Computed values

CoTiF6 (space group R-3) by r2SCAN+U -> volume 13 Å³ per atom
Ca3CuOsO6 (space group R-3c) by DFT-r2SCAN -> max. atomic moment 1.26 Bohr magnetons, spontaneous magnetization 0.00 T, energy by which FM order is favored over the best competing order -26.8 meV per magnetic atom
Rh2Pt6B (space group Fm-3m) by DFT-r2SCAN -> volume 14 Å³ per atom
MnFe2S4 (space group C2) by DFT-r2SCAN -> theoretical density 3.10 g/cm³, energy relative to the most stable decomposition products 94 meV atom⁻¹, crystal binding energy relative to isolated atoms 4.10 eV atom⁻¹
Li2MnN (space group P6/mmm) by DFT-r2SCAN -> max. atomic moment 3.17 Bohr magnetons, spontaneous magnetization 0.00 T, magnitude of the spin polarisation P at the Fermi energy 0.0 %, energy by which FM order is favored over the best competing order -191 meV per magnetic atom
Mg2ZnWO6 (space group R3) by DFT-HSE06 -> magnetic moment per atom 0.0 μB/atom
K2MgGeO4 (space group I-4) by r2SCAN+U -> magnetic moment per atom 0.0 μB/atom
Ti2SeBr4 (space group Imm2), bands: r2scan by constrained RPA (on r2SCAN's bands without spin) -> U_cRPA (frontier d bands) 3.1 eV, cRPA Hund's coupling J for the frontier d bands 0.36 eV, U_cRPA/W for the frontier d states 0.80, energy cost of moving an electron between two ions divided by the hopping broadening of its orbitals 1.22
Mg2Pt (space group I4/mcm) by DFT-r2SCAN -> volume 19 Å³ per atom
HoThSe2 (space group R-3m) by DFT-r2SCAN -> enthalpy of formation -1.9 eV atom⁻¹
CaHgIn (space group P63/mmc) by DFT-r2SCAN -> bulk modulus B 46 GPa
Na2Ca(OH)2S·6H2O (space group P4mm) by r2SCAN+rVV10 -> calculated VBM–CBM gap 3.2 eV
Y2ZnTiO6 (space group Pmmn) by r2SCAN+U -> calculated minimum vertical gap between the valence and conduction bands 3.78 eV
NaCr2O4 (space group Pnma) by r2SCAN+U+rVV10 -> magnetic moment per atom 0.7 μB/atom
ullmannite-type BiIrS by r2SCAN+rVV10 -> bulk modulus B 144 GPa
Mg2ZrBr6 (space group P3m1) by r2SCAN+rVV10 -> theoretical density 4.44 g/cm³, energy relative to the most stable decomposition products 24 meV atom⁻¹, crystal binding energy relative to isolated atoms 3.66 eV atom⁻¹